First-principles data

PBEsol gives InGa2Al2P5 (Pm) (remark: doubtful) an electron effective mass m* of 0.36 mₑ.
PBEsol gives CdMgTe2 (P-4m2) an electron effective mass m* of 0.12 mₑ.
PBEsol predicts that In3Ga3Al2P8 (C2) has an electron effective mass m* of 0.11 mₑ.
PBE gives ZnMgSi2O6 (R3, rhombohedral) an electron effective mass m* of 0.38 mₑ.
LDA gives BeZn3S3Se (R3m) an electron effective mass m* of 0.18 mₑ.
PBEsol gives AlGa2In2P4As (Cm, monoclinic) an electron effective mass m* of 0.09 mₑ.
r²SCAN+D3(BJ) predicts that Hg2TeO4 (P2/c, monoclinic) has an electron effective mass m* of 0.22 mₑ.
PBE predicts that the sodium lithium oxide Na5Li3O4 (P-43m, cubic) has an electron effective mass m* of 0.41 mₑ.
r²SCAN+D3(BJ) predicts that Cs2BrI (P4/mmm, tetragonal) has an electron effective mass m* of 0.32 mₑ.
PBEsol gives MgZn3Si4N8 (P1) an electron effective mass m* of 0.34 mₑ.
rev-vdW-DF2 predicts that a free-standing 2D crystal of 2H-MoTe2 (thickness of 2 layers) has an electron effective mass m* of 0.55 mₑ.
PBEsol predicts that SiGe2N4 (P21/m) has an electron effective mass m* of 0.34 mₑ.
PBE+SOC predicts that Ga2AlP2As (P3m1) has an electron effective mass m* of 0.37 mₑ.
rev-vdW-DF2 predicts that Cd5S2Se2Te (Imm2, orthorhombic) (remark: doubtful: the gap is so narrow that the bands may be inverted) has an electron effective mass m* of 0.06 mₑ.
PBE gives the indium aluminum nitride InAl2N3 (Cmc2_1, orthorhombic) an electron effective mass m* of 0.25 mₑ.
LDA gives the potassium gold chloride KAuCl4 (I4/mcm, tetragonal) an electron effective mass m* of 0.72 mₑ.
r2SCAN gives TiAg2KCsTe4 (Pma2, orthorhombic) an electron effective mass m* of 1.05 mₑ.
MS2 predicts that the potassium niobium sulfide KNbS3 (R3m, rhombohedral) has an electron effective mass m* of 0.51 mₑ.
PBEsol predicts that SnPtS4 (C2/m) has an electron effective mass m* of 0.91 mₑ.
PBE predicts that the lithium bismuth iodide LiBiI4 (Imma, orthorhombic) has an electron effective mass m* of 0.40 mₑ.
r²SCAN+rVV10 gives a sheet of ZrPI (P3m1) (1 layer) an electron effective mass m* of 0.60 mₑ.
PBEsol gives Ga4InAs4P (I-4, tetragonal) an electron effective mass m* of 0.03 mₑ.
r²SCAN+D3(BJ) gives a free-standing 2D crystal of ZrHf2S4Se2 (C2/m, monoclinic) (1 ML) (remark: doubtful) an electron effective mass m* of 0.46 mₑ.
rev-vdW-DF2 gives a free-standing 2D crystal of PtSnS2Se2 (P2/m, monoclinic) (thickness of 2 layers) an electron effective mass m* of 0.74 mₑ.